Calculated properties

| formula | system | method | remark | reaction energy before product desorption, relative to the separated reactants [eV] |
|---|---|---|---|---|
| bare (0001) face of ruthenium | reaction CoCp(CO)2 → Co(C5H5)(CO)* + CO* (CoCp(CO)2 = dicarbonyl(cyclopentadienyl)cobalt) at a full inhibitor layer of aniline (bound by aniline → C6H6N* + ½ H2; 1.9 per nm²), 1.57 nm² cell | rev-vdW-DF2//r2SCAN+rVV10 | not checked against measurements | -3.36 |